Simulation summary

A (001) film of potassium iodide (about 11 Å thick, with Rb for the outermost K) was studied in PBE, where its ionisation energy equals 5.48 eV.